Q: What does PBEsol on HSE06 geometries give for F on the C site neighboring vanadium on the Si site in 4H-SiC (4H polytype, charge +1, spin 3/2, on the hexagonal site of C and the quasi-cubic site of Si, about C1 symmetry, nucleus: Si with 4 C at 1.86 to 1.89 Å, 3.12 Å from the atom with the most spin) (remark: this charge is never the stable one; a state with opposed spins is lower; the ground state is unsure; the isotropic part lacks core polarization)?
A: The A_iso(²⁹Si) is -12.5 MHz and the ²⁹Si dipolar hyperfine coupling T (A∥ = a_iso + 2T) is -0.63 MHz.

Task: estimate the r2SCAN on HSE06 geometries result for the Ge-S pair (Ge_Si–S_Si) in Si (charge +1, spin 1/2, about C3v symmetry, nucleus: Si with 1 S at 2.34 Å and 3 Si at 2.34 to 2.37 Å, 4.19 Å from the atom with the most spin, mean of 3 alike) (remark: the isotropic part lacks core polarization).
Answer: A_iso(²⁹Si) -6.73 MHz and ²⁹Si dipolar hyperfine coupling T (A∥ = a_iso + 2T) -4.39 MHz

Q: What does r2SCAN on HSE06 geometries give for Os on the Si site (Os_Si) in β-Si3N4 (P6_3/m, No. 176) (charge -1, spin 1/2, about Cs symmetry, nucleus: Si with 4 N at 1.68 to 1.76 Å, 2.97 Å from the atom with the most spin, mean of 2 alike) (remark: the isotropic part lacks core polarization)?
A: The A_iso(²⁹Si) is -24.6 MHz and the ²⁹Si dipolar hyperfine coupling T (A∥ = a_iso + 2T) is -1.16 MHz.

Task: estimate the HSE06 result for La on Hf's site next to a vacancy of O in HfSiO4 (I41/amd) (charge -2, spin 1/2, about Cs symmetry, nucleus: Si with 3 O at 1.70 to 1.72 Å, 2.99 Å from the atom with the most spin) (remark: the isotropic part lacks core polarization).
Answer: A_iso(²⁹Si) -80.2 MHz and ²⁹Si dipolar hyperfine coupling T (A∥ = a_iso + 2T) -11.9 MHz

Q: What does r2SCAN on HSE06 geometries give for vanadium in an interstitial position in zinc-blende SiGe (F-43m, No. 216) (an ordered alloy, charge +2, spin 3/2, about Td symmetry, nucleus: Si with 4 Ge at 2.39 to 2.47 Å and 1 V at 2.51 Å, 2.51 Å from the atom with the most spin, mean of 4 alike) (remark: the isotropic part lacks core polarization)?
A: The A_iso(²⁹Si) is 17.1 MHz and the ²⁹Si dipolar hyperfine coupling T (A∥ = a_iso + 2T) is -0.07 MHz.

Q: What does PBEsol on HSE06 geometries give for Sc on the Si site (Sc_Si) in sinoite (Si2N2O) (charge 0, spin 1/2, about C1 symmetry, nucleus: Si with 1 O at 1.62 Å and 3 N at 1.71 to 1.75 Å, 1.75 Å from the atom with the most spin) (remark: the isotropic part lacks core polarization)?
A: The A_iso(²⁹Si) is 18.4 MHz and the ²⁹Si dipolar hyperfine coupling T (A∥ = a_iso + 2T) is 0.19 MHz.